When ZnS (P6$_3$mc, #186) (+3% biaxial strain in the (0001) plane) is calculated with PBEsol, the hole mass (harmonic mean over directions) is 0.374 m_e, the energy relative to the unstrained cell is 15.44 meV/atom and the mean in-plane stress, positive in tension is 4.411 GPa. Experimentally, unstrained ZnS (phase not stated) has a hole mass of 0.58 m_e.

We ran GLLB-SC on Hf$_3$ZrO$_8$ (P4/mmm, #123) (remark: doubtful) and found that its hole mass (harmonic mean over directions) is 0.846 m_e.

We ran PBEsol on Ge3STe2 (P-3m1) (remark: doubtful: the gap is so narrow that the bands may be inverted) and found that its hole mass (harmonic mean over directions) is 0.032 m_e.

We ran PBEsol on Mg6S2Se3Te (P3m1) and found that its hole mass (harmonic mean over directions) is 0.472 m_e.

We ran PW91 on HgZn$_2$S$_2$Se (Imm2, #44) (remark: doubtful) and found that its hole mass (harmonic mean over directions) is 0.215 m_e.

When Y2InN3 (C2/m) is calculated with PBE, the hole mass (harmonic mean over directions) is 0.871 m_e.

When Cd$_3$ZnS$_3$Se (Imm2, #44) is calculated with PBEsol, the hole mass (harmonic mean over directions) is 0.290 m_e and the energy relative to the R3m order is 1.403 meV/atom.

We ran PBE on In4Ga3AlN8 (Pm) (+3% shear strain between [001] and [010]) and found that its hole mass (harmonic mean over directions) is 0.196 m_e, its energy relative to the unstrained cell is 2.355 meV/atom and its shear stress is 1.839 GPa.

We ran GFN1-xTB (tight binding) on Si$_5$GeN$_8$ (Pm, #6) (-0.75% uniaxial strain along [100]) and found that its hole mass (harmonic mean over directions) is 1.682 m_e.

We ran LDA on Y$_2$AlInN$_4$ (Cm, #8) and found that its hole mass (harmonic mean over directions) is 0.649 m_e.

When GeC (R-3m) (at 6 GPa) is calculated with PBE+D3(BJ) (remark: doubtful: the gap is so narrow that the bands may be inverted), the hole mass (harmonic mean over directions) is 0.742 m_e.

When MgZn$_6$O$_7$ (R3m, #160) (+3% biaxial strain in the (0001) plane, other dimensions held) is calculated with PBEsol+D3(BJ), the hole mass (harmonic mean over directions) is 0.527 m_e.

We ran r²SCAN on Ge3Hf3N8 (Pm) (remark: doubtful) and found that its hole mass (harmonic mean over directions) is 2.308 m_e.

We ran PBEsol on CsSb$_2$Se$_4$ (P$\bar{1}$, #2) (+1% biaxial strain in the (001) plane) and found that its hole mass (harmonic mean over directions) is 0.593 m_e, its energy relative to the unstrained cell is 0.650 meV/atom and its mean in-plane stress, positive in tension is 0.367 GPa.

We ran LAK on Bi$_2$LuAlO$_6$ (P4/mmm, #123) (remark: doubtful) and found that its hole mass (harmonic mean over directions) is 0.601 m_e.

We ran PBE on In5Ga3O12 (P1) (remark: doubtful) and found that its hole mass (harmonic mean over directions) is 3.106 m_e.

We ran r²SCAN on Mg$_3$ZnCd$_2$S$_3$Se$_3$ (Cm, #8) (+3% uniaxial strain along [010], other dimensions held) and found that its hole mass (harmonic mean over directions) is 0.518 m_e, its energy relative to the unstrained cell is 5.770 meV/atom and its uniaxial stress, positive in tension is 2.600 GPa.

When 6H-SiC (P63mc) (-0.8% biaxial strain in the (0001) plane) is calculated with PBEsol, the hole mass (harmonic mean over directions) is 0.723 m_e. In experiments on unstrained SiC (6H, P63mc), the hole mass is 1 m_e.

When AuSe$_2$NbO$_7$ (Cmcm, #63) is calculated with PBE+D3(BJ), the hole mass (harmonic mean over directions) is 2.187 m_e.

We ran PBEsol on cristobalite-type GeO$_2$ (P4$_1$2$_1$2, #92) and found that its hole mass (harmonic mean over directions) is 2.721 m_e.

We ran r2SCAN+rVV10 on Sn3SiO8 (Pmmm) and found that its hole mass (harmonic mean over directions) is 1.885 m_e.

We ran r2SCAN+rVV10 on SnSi$_5$ (P2$_1$/m, #11) (-1% biaxial strain in the (001) plane) (remark: doubtful: the gap is so narrow that the bands may be inverted) and found that its hole mass (harmonic mean over directions) is 0.246 m_e.

When ZnN$_4$H$_8$Br$_2$ (C2/m, #12) (-1% biaxial strain in the (001) plane) is calculated with LDA (remark: doubtful), the hole mass (harmonic mean over directions) is 1.841 m_e.

We ran vdW-DF2 on BaSrHfPbO6 (Pmm2) (on the lattice of BaSrHfTiO6) and found that its hole mass (harmonic mean over directions) is 1.233 m_e.